DFT results

formula & symmetry & case & theory & remark & initial-state Y 3d BE shift vs. pristine bulk (one atom, 4.2 Å from defect center) [eV] & initial-state Y 3d BE shift vs. pristine bulk (one atom, 5.0 Å from defect center) [eV] \\
\hline
cubic Y2O3 & Ia-3 & Si on Y's site next to a vacancy of O, charge -1, on the Y site with 6 O at 2.25 to 2.33 Å & r2SCAN & such values missed their lab check, which had only other elements & -0.51 & -0.46 \\